First-principles data

Task: estimate the r2SCAN meta-GGA result for RhPt9Ga2 [P4/mmm].
Answer: shear modulus G 66.3 GPa, Young's modulus (Y) 183 GPa, Poisson ratio 0.38, calculated density 18.5 g/cm3, bulk modulus under hydrostatic loading 246 GPa and AU 0.22

Q: What does r2SCAN meta-GGA give for Nb5Pt4Au [P4/mmm]?
A: The shear modulus G is 111 GPa, the Young's modulus (Y) is 288 GPa, the Poisson ratio is 0.30, the calculated density is 14.6 g/cm3, the bulk modulus under hydrostatic loading is 235 GPa and the AU is 0.99.

Task: estimate the r2SCAN meta-GGA result for CaRu4P3 [P4/mmm].
Answer: shear modulus G 68.0 GPa, Young's modulus (Y) 168 GPa, Poisson ratio 0.23, calculated density 7.25 g/cm3, bulk modulus under hydrostatic loading 93.6 GPa and AU 1.5

Task: estimate the r2SCAN meta-GGA result for Y2HfCu4Ge4 [Immm].
Answer: shear modulus G 76.4 GPa, Young's modulus (Y) 189 GPa, Poisson ratio 0.24, calculated density 8.13 g/cm3, bulk modulus under hydrostatic loading 119 GPa and AU 0.17

Task: estimate the r2SCAN+U result for AgCr2O6 [P-1].
Answer: shear modulus G 11.7 GPa, Young's modulus (Y) 30.2 GPa, Poisson ratio 0.29, calculated density 3.80 g/cm3, bulk modulus under hydrostatic loading 22.3 GPa and AU 1.3

Task: estimate the r2SCAN meta-GGA result for Pb2WO5 [C2/m].
Answer: shear modulus G 16.2 GPa, Young's modulus (Y) 42.1 GPa, Poisson ratio 0.30, calculated density 7.98 g/cm3, bulk modulus under hydrostatic loading 33.5 GPa and AU 2.1

Task: estimate the r2SCAN meta-GGA result for ScCu12 [I4/mmm].
Answer: shear modulus G 50.5 GPa, Young's modulus (Y) 136 GPa, Poisson ratio 0.34, calculated density 8.23 g/cm3, bulk modulus under hydrostatic loading 145 GPa and AU 0.38

In the lab, Eu2GeS4 (P21) shows a density of 4.889 g/cm³ (α, monoclinic, 298 K, calculated from X-ray cell).
Q: What does r2SCAN meta-GGA give for alpha-Eu2GeS4?
A: The shear modulus G is 21.9 GPa, the Young's modulus (Y) is 55.0 GPa, the Poisson ratio is 0.26, the calculated density is 4.87 g/cm3, the bulk modulus under hydrostatic loading is 37.2 GPa and the AU is 0.33.

Q: What does r2SCAN meta-GGA give for MgRh4Zn3 [R-3m]?
A: The shear modulus G is 77.7 GPa, the Young's modulus (Y) is 203 GPa, the Poisson ratio is 0.31, the calculated density is 9.64 g/cm3, the bulk modulus under hydrostatic loading is 175 GPa and the AU is 0.57.

Task: estimate the r2SCAN meta-GGA result for SrNiIrZn [R3m].
Answer: shear modulus G 32.1 GPa, Young's modulus (Y) 85.3 GPa, Poisson ratio 0.33, calculated density 8.29 g/cm3, bulk modulus under hydrostatic loading 77.0 GPa and AU 4.1

Task: estimate the r2SCAN meta-GGA result for Y2Ru2In [Immm].
Answer: shear modulus G 39.2 GPa, Young's modulus (Y) 105 GPa, Poisson ratio 0.34, calculated density 7.67 g/cm3, bulk modulus under hydrostatic loading 106 GPa and AU 0.45

Task: estimate the r2SCAN meta-GGA result for Y3Ru2Rh [P4/mmm].
Answer: shear modulus G 49.4 GPa, Young's modulus (Y) 130 GPa, Poisson ratio 0.32, calculated density 8.07 g/cm3, bulk modulus under hydrostatic loading 119 GPa and AU 0.34